According to r²SCAN, Y3LaO6 (R-3) has a formation energy from the elements of -3.80 eV per atom. According to GGA-PBEsol, the (11$\bar{2}$0) facet of Ba-Sr-Mg-In compound BaSr$_2$Mg$_2$In$_2$ (R$\bar{3}$m, rhombohedral) (thickness t = 10.4 Å) has a density of states within about 0.2 eV of the Fermi energy of 0.763 states/eV per atom. At the SG4 level, the (11$\bar{2}$0) facet of Ag-Cu compound AgCu$_2$ (P$\bar{3}$m1, trigonal) (thickness t = 6.7 Å) (remark: doubtful: the k-mesh, or the interpolation on it, may be too coarse) shows a density of states within about 0.2 eV of the Fermi energy of 0.270 states/eV per atom. According to BLYP, a thin film exposing the (100) face of Ba-Pd-Sn compound BaPdSn$_3$ (≈10-Å-thick layer) has a vacuum work function of 3.08 eV.